First-principles data

| Formula | Space group | Case | Method | Calculated Eg^dir [eV] |
|---|---|---|---|---|
| half-Heusler NbRuSb | F-43m | under biaxial strain of -2.4% in the (001) plane | GLLB-SC | 1.693 |
| In2AlP2As | P3m1 | under biaxial strain of +0.5% in the (0001) plane | DFT-LDA | 0.759 |
| BeCdZn2S4 | R3m | +3% biaxial strain in the (0001) plane, other dimensions held | DSH | 3.398 |
| Sr2AsBr | R-3m | +3.6% biaxial strain in the (0001) plane | PBE0 | 2.708 |